Calculated properties

[r2SCAN] TlRhPaS3 (space group Cmcm): Rh–S nearest-neighbor distance = 2.33 Å, Pa–S nearest-neighbor distance = 2.71 Å, Tl–S nearest-neighbor distance = 3.24 Å